First-principles data

Cu2ZnSiO4 in C2/m; r2SCAN; average Si-site bond length (6 nearest neighbors) 1.818 Å
MgSiP2O8 in C2/m; r2SCAN; average Si-site bond length (6 nearest neighbors) 1.784 Å
monoclinic SiTeS4 in No. 10; r²SCAN+D3(BJ); average Si-site bond length (6 nearest neighbors) 2.347 Å